First-principles data

Formula; Space group; System; Theory; Remark; Phonon thermal conductivity degradation (T = 300 K) [%]; 1/κ_defective − 1/κ_pristine at room temperature [m K/kW]
α-Al2O3; R-3c; Ta on Al's site, neutral, 2 unpaired electrons, 1e20 defects/cm³, averaged over directions; r2SCAN + T-matrix and Boltzmann transport; "this method missed its lab check; leaves out scattering by the defect's spin or reorientation; may not be converged in the phonon mesh"; 39; 16
indium gallium zinc oxide; #160; In-site Rh, ordered structure, neutral defects, concentration 1 × 10²⁰ cm⁻³, directionally averaged; PBEsol (partly with r2SCAN force constants) + T-matrix and Boltzmann transport; "the same calculation in r2SCAN missed its lab check; the real, disordered material conducts heat much less well; probably a little high, from the phonon mesh"; 5.3; 2.5